formula & symmetry & theory & lattice constant a [Å] & lattice constant c [Å] & density [g/cm³] & mean distance to the nearest neighbour [Å] \\
\hline
Ba$_2$ZrSnO$_6$ & P4/mmm, tetragonal & PBE & 4.215 & 8.359 & 6.491 & 2.265 \\